Compound  Symmetry  Case  Functional  Remark  Surface energy [J/m²]
HfGe2  Cmcm  (001) surface, 9.3 Å film  GGA-PBE  doubtful: it includes the strain energy of another functional's geometry  1.06
LiGe2N3  Cmc21  (110) surface, 9.6 Å film  PET-MAD-S 1.6 (machine-learned potential)  -  1.50
corundum-type In₂O₃  -  (0001) slab, slab thickness = 4.9 Å  GGA-PBE  -  1.07
HfSnO₄  P2₁/m, no. 11  (010) slab, slab thickness = 6.9 Å  PET-OMAD-S+D3(BJ) (machine-learned potential)  -  1.67
HfTaSi  Pnma, no. 62  (010) slab, slab thickness = 7.2 Å  PET-MAD-S 1.6 (machine-learned potential)  -  2.79
Sn₃PtTe₈  P3̄m1, no. 164  (101̄0) slab, slab thickness = 3.7 Å  GGA-PBEsol  doubtful: it includes the strain energy of another functional's geometry  0.33
FeRu  P4/mmm  (110) surface, 3.6 Å film  RPBE  doubtful: it includes the strain energy of another functional's geometry  2.69
CoNi₂Cu₂  I4/mmm, no. 139  (110) slab, slab thickness = 6.9 Å  PET-OMat-S (machine-learned potential)  -  2.11
ordered Ga₀.₄Al₀.₆P₀.₆As₀.₄  Cm, no. 8  (010) slab, slab thickness = 5.9 Å  PET-OMAD-S (machine-learned potential)  -  0.90
Cr₂In  I4/mmm, no. 139  (110) slab, slab thickness = 6.4 Å  r²SCAN  -  1.63
thortveitite-type Mn₂V₂O₇  -  (010) slab, slab thickness = 12.8 Å  r²SCAN+rVV10  doubtful: it includes the strain energy of another functional's geometry  0.92
anti-CdI2-type Ti2O  P-3m1  (10-10) surface, 12.9 Å film  MACE-MPA-0 (machine-learned potential)  -  2.07